Simulation summary

## interstitial hydrogen in low-density amorphous InGaZnO₄ (5.53 g/cm³), 168-atom sample no. 7
HSE06 + transition-state theory with r²SCAN prefactors results
remark: a learned potential made the glass; the activation energy is too high, to judge by measurements
log10 D_0 (cm²/s), q = +1, 100–400 °C: -1.1